Computed values

Si(111), with one H on each top Si atom, etch step (*Si)Ge(OH)3 + HCl(g) → *SiH + GeCl(OH)3(g) (HCl breaking the last Ge-Si back bond), 1.15 nm² cell by r²SCAN+rVV10 → Ge-Cl distance at the transition state (a bond that the reaction forms) 2.80 Å, Si-H distance at the transition state (a bond that the reaction forms) 1.76 Å, Cl-H distance at the transition state (a bond that the reaction breaks) 1.85 Å, Ge-Si distance at the transition state (a bond that the reaction breaks) 2.72 Å, lower bound on the transition state's imaginary frequency 630 cm-1